formula & symmetry & system & method & remark & result \\
\hline
monoclinic V2Au & C2/m, no. 12 & - & PET-OMat-S (machine-learned potential) & - & shear modulus (Hill average) 53.96 GPa; Young's modulus (Hill average) 145.1 GPa; Poisson's ratio (Hill average) 0.344; longitudinal speed of sound in a polycrystal 4.524 km/s; transverse speed of sound in a polycrystal 2.204 km/s; elastic Debye temperature 299.6 K \\
CsRbCu2SbP & P-3m1 & - & PBEsol & - & energy of formation -0.10 eV per atom \\
orthorhombic Nb3VCr2Co2 & Cmmm, no. 65 & - & PET-OMat-S (machine-learned potential) & - & shear modulus (Hill average) 47.56 GPa; Young's modulus (Hill average) 132.2 GPa; highest zone-centre vibration of the computed cell 293.8 cm⁻¹; energy relative to the I4mm order -16.51 meV/atom; Poisson's ratio (Hill average) 0.390; longitudinal speed of sound in a polycrystal 5.673 km/s \\
monoclinic ordered Hf0.75Zr0.25PdGe & Pm, no. 6 & (001) in-plane biaxial strain of -1% & PBEsol & - & energy relative to the unstrained cell 3.142 meV/atom; mean in-plane stress, positive in tension -3.082 GPa \\
Li2ThAs2 & P-3m1 & - & r2SCAN+SOC & - & calculated band gap 1.30 eV \\
monoclinic Fe3Cu2Co2 & C2/m, no. 12 & - & PBEsol+SOC & - & net moment 1.49 μB per atom \\
tetragonal LiMgPdSn & P-42m, no. 111 & - & PBEsol & - & density of states within about 0.4 eV of the Fermi level 0.285 states/eV per atom; energy relative to the F-43m order 52.04 meV/atom \\
tetragonal Ca4Au3Sb & I4/mmm, no. 139 & - & PBEsol & - & energy of formation -0.81 eV per atom \\
A15 Mo3Pt & Pm-3n, no. 223 & - & HSE06 & - & density of states within about 0.2 eV of the Fermi level 0.573 states/eV per atom \\
trigonal ordered NbSnS3.5Se0.5 & P3m1, no. 156 & - & r2SCAN & - & density of states within about 0.4 eV of the Fermi level 0.325 states/eV per atom \\
monoclinic Y4FeRuCo2 & Pm, no. 6 & (010) in-plane biaxial strain of +0.75% & HSE06 & doubtful: the cell isn't fully relaxed & net moment 0.60 μB per atom \\
CrInTe4 & P2/m & -1.5% uniaxial strain along [010] & PBEsol & - & longest distance from Te to its first shell of neighbours 3.114 Å; mean transverse strain 0.445 % \\